At the PBEsol level, the (100) surface of KLiZnS2 (I-4m2) (7.8 Å film) shows an E_vac − E_CBM of 2.8 eV. According to PBEsol, ordered MgTe0.25S0.75 (Pm-3m, cubic) has a volume of 20 Å³/atom. According to PBEsol, C substituting for N (site 1 of 3) in Hf2Zr3N5 (C2/m) (20% C) has a DOS near E_F (about ±0.4 eV) of 0.284 states/eV per atom. According to PBE+D4, Br substituting for Te in Bi2TeI (R-3m) (12.5% Br) (remark: doubtful: the moment doesn't fit the electron count, so bands are partly filled on this k-mesh) has a net spin magnetic moment per cell of 0.558 μB and a largest local magnetic moment (spin contribution) of 0.049 μB.